{"formula": "zinc-blende GaAs", "case": "As(i) defect, charge -1, atom: As with 2 Ga at 2.34 to 2.38 Å and 1 As at 2.37 Å, part of the defect", "xc": "r2SCAN ΔSCF", "remark": "such values missed their lab check; one k-point can split like atoms by about 0.3 eV", "ΔEB(As 3d) relative to the perfect crystal [eV]": -1.19, "As 3d initial-state CLS vs. defect-free bulk [eV]": -1.11, "final-state contribution to the As 3d core-level shift relative to the perfect crystal [eV]": -0.08}
{"formula": "Al2O3 on As-terminated In0.5Ga0.5As(001)", "case": "As atom (bonded to 2 Al at 2.50 to 2.63 Å, 1 Ga at 2.63 Å and 1 In at 2.79 Å; 1.0 Å into the In0.5Ga0.5As from the interface) in a stack", "xc": "HSE06 ΔSCF", "remark": "atoms' shifts narrowly missed their lab check; one small model of the interface; the alloy is an ordered stand-in", "As 3d chemical shift from the average binding energy in the bulk-like region of the In0.5Ga0.5As [eV]": 0.04}